Simulation summary

crystal & case & theory & remark & reactive adsorption energy from the gas (negative if exothermic) [eV] \\
\hline
CF$_2$ adsorbed on Cl-terminated Si(100)-(2×1) with one Cl per dimer atom & coverage 0.85 per nm², reacted: its C on 2 Si, inserted into a surface bond, and in the surface 1 Si-Si bond opened & RPBE-D3//r2SCAN+rVV10 & not checked against measurements; other products may be lower & -1.61 \\
HCl on Ge(100)(2×1) with a single OH and a single H on each dimer, the OH groups aligned on one side of the row & coverage 0.78 per nm², reacted: split into Cl (on Ge) and OH2 (with OH from the surface, unbound), 1 Cl-H bond opened & rev-vdW-DF2//r2SCAN+rVV10 & not checked against measurements; other products may be lower & -1.19 \\
HCl precursor or reactant on a fluorinated hexagonal wurtzite ZnO(10$\bar{1}$0) surface with 11.9 fluorine atoms per nm² & coverage 0.75 per nm², reacted: split into Cl (on Zn) and H (on O), 1 Cl-H bond opened & RPBE-D3//r2SCAN+rVV10 & not checked against measurements; the surface is metastable, as it has a lower form; other products may be lower & -1.13 \\
AlCl3 adsorbed on bare bixbyite Y2O3(111) & coverage 0.52 per nm², reacted: split into AlCl2 (on O and Y) and Cl (on Y), 1 Al-Cl bond opened & r2SCAN+rVV10 & not checked against measurements; counts from the monomer, though the vapour can be largely dimers; other products may be lower & -4.56 \\
F2 adsorbed on α-cristobalite SiO2(101) with 4.9 single silanols per nm² & coverage 0.61 per nm², reacted: split into F (on Si) and OHF (with OH from the surface, unbound), 1 F-F bond opened & r2SCAN+rVV10 & this method missed its lab check; other products may be lower & -2.18 \\
adsorbed ZrCl$_4$ on bare Ti(0001) & coverage 0.84 per nm², reacted: split into ZrCl2 (on Ti) and 2 × Cl (on Ti), 2 Zr-Cl bonds opened & r2SCAN+rVV10 & this method missed its lab check; the slab's magnetism is unchecked; the slab's magnetism is probably much exaggerated; other products may be lower & -5.33 \\
PH$_3$ adsorbate on a bare β-Mo$_2$N(001) slab & coverage 0.69 per nm², reacted: split into PH (on Mo) and 2 × H (on Mo), 2 P-H bonds opened & r2SCAN+rVV10 & this method missed its lab check; the surface is metastable, as it has a lower form; other products may be lower & -3.35 \\
NF$_3$-adsorbed hydroxylated m-HfO$_2$ ($\bar{1}$11) surface, 2.3 bridging and 2.3 terminal OH groups/nm² & coverage 0.76 per nm², reacted: split into NF (on O) and 2 × F (on Hf), 2 F-N bonds opened & HSE06-D3//r2SCAN+rVV10 & not checked against measurements; other products may be lower & -4.09 \\
BuSH adsorbed on bare Ru(0001) & coverage 0.99 per nm², reacted: split into C4H9S (on Ru) and H (on Ru), 1 S-H bond opened & vdW-DF2 & the same calculation in r2SCAN+rVV10 missed its lab check; other products may be lower & -2.14 \\
adsorbed O$_3$ on the Si$_{0.5}$Ge$_{0.5}$(100)-2×1 surface with singly Cl-terminated dimers (one Cl per dimer atom) & coverage 0.82 per nm², reacted: split into 2 × O (on Si) and O (on Ge and Si), 2 O-O bonds opened & RPBE-D3//r2SCAN+rVV10 & not checked against measurements; one random arrangement of the alloy; other products may be lower & -10.46 \\
CoCp(CO)2 adsorbed on bare W(110) & coverage 0.88 per nm², reacted: split into CoC6H5O (on W) and CO (on W), 1 Co-C bond opened & r2SCAN+rVV10 & this method missed its lab check; other products may be lower & -5.15 \\
trisilylamine adsorbed on bare α-Al2O3(0001) & coverage 0.73 per nm², reacted: split into Si3NH8 (on Al and O) and H (on Al), 1 Si-H bond opened & HSE06-D3//r2SCAN+rVV10 & not checked against measurements; other products may be lower & -2.90 \\
InMe3 adsorbed on bare β-Si3N4(0001) & coverage 0.67 per nm², reacted: split into In (on N) and 3 × CH3 (on Si), 3 In-C bonds opened & HSE06-D3//r2SCAN+rVV10 & not checked against measurements; the surface is metastable, as it has a lower form; other products may be lower & -7.66 \\
acetic acid adsorbed on hydroxylated hexagonal La2O3(0001), with 10.0 OH per nm² & coverage 0.83 per nm², reacted: split into C2H3O2 (on La) and H (on O), 1 O-H bond opened & rev-vdW-DF2//r2SCAN+rVV10 & not checked against measurements; one of several forms of this termination; the surface is metastable, as it has a lower form; other products may be lower & -1.79 \\
SiH3(NiPr2) adsorbed on TiN(111), with a full layer of O in the places of the next N & coverage 1.08 per nm², reacted: its Si on 1 O, rearranged, and in the adsorbate 1 Si-H bond opened and 1 N-H bond formed & r2SCAN+rVV10 & not checked against measurements; an idealized termination; other products may be lower & -1.91 \\
WF$_6$ on the clean bixbyite In$_2$O$_3$(111) surface & coverage 0.56 per nm², reacted: split into WF5 (on In and O) and F (on In), 1 W-F bond opened & HSE06-D3//r2SCAN+rVV10 & not checked against measurements; other products may be lower & -3.41 \\
ZrCl$_4$ adsorbate on a clean CoSi$_2$(111) substrate ending in a Si/Co/Si trilayer & coverage 0.91 per nm², reacted: split into ZrCl3 (on Co and Si) and Cl (on Co and Si), 1 Zr-Cl bond opened & r2SCAN+rVV10 & not checked against measurements; other products may be lower & -1.79 \\
GaCl$_3$/C54-TiSi$_2$(001), clean surface & coverage 0.64 per nm², reacted: split into Ga (on Si) and 3 × Cl (on Ti), 3 Ga-Cl bonds opened & r2SCAN+rVV10 & not checked against measurements; the thin slab distorts; counts from the monomer, though the vapour can be largely dimers; the surface is metastable, as it has a lower form; other products may be lower & -4.20 \\
SiH2(NHtBu)2 adsorbed on fluorinated β-Ga2O3(010), with 2.9 terminal F and 8.7 bridging F per nm² & coverage 0.49 per nm², reacted: split into SiC8H21N2F (with F from the surface, on Ga) and H (on Ga), 1 Si-H bond opened & rev-vdW-DF2//r2SCAN+rVV10 & not checked against measurements; the surface is metastable, as it has a lower form; other products may be lower & -2.89 \\
SiF4 adsorbed on bare AlN(10-10) & coverage 1.08 per nm², reacted: split into SiF3 (on Al and N) and F (on Al), 1 Si-F bond opened & RPBE-D3//r2SCAN+rVV10 & not checked against measurements; other products may be lower & -3.24 \\
InMe3 adsorbed on Ir(111), with a quarter layer of O in fcc hollows (2×2) & coverage 0.98 per nm², reacted: split into InCH3 (on Ir) and 2 × CH3 (on Ir), 2 In-C bonds opened & r2SCAN+rVV10 & not checked against measurements; other products may be lower & -3.85 \\
adsorbed COS on bare Mo(110) & coverage 0.89 per nm², reacted: split into CO (on Mo) and S (on Mo), 1 S-C bond opened & vdW-DF2 & the same calculation in r2SCAN+rVV10 missed its lab check; other products may be lower & -3.67 \\